Computed values

r²SCAN ΔSCF on HSE06 geometries run on Al2O3 on the As-terminated In0.5Ga0.5As(001) surface, As atom (bonded to 1 Ga at 2.47 Å, 1 As at 2.49 Å and 1 In at 2.65 Å; 2.3 Å from the defect's centre; 1.0 Å into the In0.5Ga0.5As from the interface) at a regular As-As bond with added H (charge +1; 1.4 Å into the In0.5Ga0.5As from the interface) in a stack (remark: atoms' shifts narrowly missed their lab check; one small model of the interface; the alloy is an ordered stand-in) finished: As 3d core-level shift relative to the mean binding energy inside defect-free In0.5Ga0.5As = 0.40 eV
PBEsol ΔSCF on r²SCAN geometries run on gallium(III) arsenide, complex formed by a Ga-site vacancy and an O atom occupying an As lattice site (V_Ga–O_As), charge -2, atom: As with 3 Ga at 2.41 to 2.42 Å, 2.2 Å from the defect (remark: such values missed their lab check; one k-point can split like atoms by about 0.3 eV) finished: As 3d core-level shift relative to the perfect crystal = -1.06 eV
r²SCAN ΔSCF run on cubic boron monoarsenide (#216), H interstitial (H_i), charge -1, atom: As with 3 B at 2.06 Å, 4.0 Å from the defect (remark: such values missed their lab check) finished: As 3d core-level shift relative to the perfect crystal = -1.65 eV, initial-state term of ΔEB(As 3d) (defective minus perfect crystal) = -1.58 eV, screening contribution to the As 3d binding-energy shift with respect to the pristine crystal = -0.07 eV
r²SCAN ΔSCF run on diamond-cubic Ge (Fd-3m), As on Ge's site next to C on Ge's site, at the measured lattice, charge -1, atom: As with 3 Ge at 2.46 to 2.47 Å and 1 C at 3.04 Å, part of the defect (remark: such values missed their lab check; one k-point can split like atoms by about 0.3 eV) finished: As 3d core-level binding energy shift relative to substitutional As on the Ge site in charge state +1 = -1.26 eV, initial-state component of the As 3d XPS chemical shift, referenced to arsenic substituting for germanium in the +1 charge state = -1.30 eV, final-state screening term in ΔEB(As 3d) relative to As_Ge(q = +1) = 0.04 eV
HSE06 ΔSCF on r²SCAN geometries run on CuAu-I ordered InGaAs2 (P-4m2), vacancy of As next to a vacancy of Ga, In and Ga in alternate (001) planes (the real alloy is mostly random), charge -2, atom: As with 1 Ga at 2.42 Å and 2 In at 2.59 Å, 2.3 Å from the defect (remark: such values missed their lab check; one k-point can split like atoms by about 0.3 eV) finished: As 3d core-level shift relative to the perfect crystal = -1.11 eV